Simulation summary

Calculations on a Si vacancy near the interface of SiO2 on 4H-SiC(11-20) (2.3 Å into the 4H-SiC from interface 1) with HISS (remark: one site in one model; the same calculation in HSE06 missed its lab check) yield a trap energy ET − EV for the -2/-3 transition, with EV of 4H-SiC of 3.61 eV.